First-principles data

DFT (PBEsol) gives the (010) surface of Al6AsP2Sb3 [Cm] (6.2 Å film) an average nearest-neighbour interatomic distance of 2.444 Å, a vertical distance between the film's topmost and bottommost nuclei of 4.960 Å and a separation of the closest pair of atoms of 2.332 Å.

DFT (PBEsol) gives the (110) face of rock-salt tin(II) selenide [Fm-3m] (t_film = 14.7 Å) an average nearest-neighbour interatomic distance of 2.864 Å, a vertical distance between the film's topmost and bottommost nuclei of 12.38 Å and a separation of the closest pair of atoms of 2.810 Å.

DFT (PBEsol) predicts that a (001)-oriented film of nickel monosilicide (≈8 Å thick, Ni → Pt substitution at the outermost Ni sites) has an average nearest-neighbour interatomic distance of 2.287 Å, a distance between the outermost atomic planes of 7.561 Å and a minimum distance d_min from a substitution site to any atom in the rest of the slab of 2.386 Å.

DFT (PBEsol) gives the (11-20) face of Al₂AsBi [P3m1] (t_film = 8.5 Å) an average nearest-neighbour interatomic distance of 2.516 Å, a vertical distance between the film's topmost and bottommost nuclei of 7.550 Å and a separation of the closest pair of atoms of 2.429 Å.

DFT (PBE) gives the (100) surface of Mg2SnSiN4 [I-4] (11.8 Å film) an average nearest-neighbour interatomic distance of 1.877 Å, a vertical distance between the film's topmost and bottommost nuclei of 11.11 Å and a separation of the closest pair of atoms of 1.725 Å.

DFT (PBEsol) gives the (11-20) surface of Pb2SSe [P3m1] (6.3 Å film) an average nearest-neighbour interatomic distance of 2.680 Å, a vertical distance between the film's topmost and bottommost nuclei of 4.209 Å and a separation of the closest pair of atoms of 2.519 Å.

DFT (PBE) gives the (001) face of TiGeSi [C2/c] (t_film = 8.7 Å) an average nearest-neighbour interatomic distance of 2.533 Å, a vertical distance between the film's topmost and bottommost nuclei of 6.961 Å and a separation of the closest pair of atoms of 2.441 Å.

DFT (PBE) gives the (110) surface of Na2SeO [P4/mmm] (6.2 Å film) an average nearest-neighbour interatomic distance of 2.521 Å, a vertical distance between the film's topmost and bottommost nuclei of 4.333 Å and a separation of the closest pair of atoms of 2.420 Å.

DFT (PBE) gives the (100) face of BaCdSbF [P4/nmm] (t_film = 9.3 Å) an average nearest-neighbour interatomic distance of 2.724 Å, a vertical distance between the film's topmost and bottommost nuclei of 7.268 Å and a separation of the closest pair of atoms of 2.509 Å.

DFT (PBEsol) gives the (010) surface of NbW3Ti2C6 [C2/m] (13.8 Å film) an average nearest-neighbour interatomic distance of 2.118 Å, a vertical distance between the film's topmost and bottommost nuclei of 12.41 Å and a separation of the closest pair of atoms of 2.023 Å.

DFT (PBE) gives the (0001) face of Fe₃Co₂ intermetallic [R-3m] (t_film = 12.3 Å) an average nearest-neighbour interatomic distance of 2.392 Å, a vertical distance between the film's topmost and bottommost nuclei of 11.12 Å and a separation of the closest pair of atoms of 2.282 Å.

DFT (r2SCAN) predicts that the (11-20) surface of RuIr [R-3m] (5.4 Å film) has an average nearest-neighbour interatomic distance of 2.544 Å, a vertical distance between the film's topmost and bottommost nuclei of 3.694 Å and a separation of the closest pair of atoms of 2.536 Å.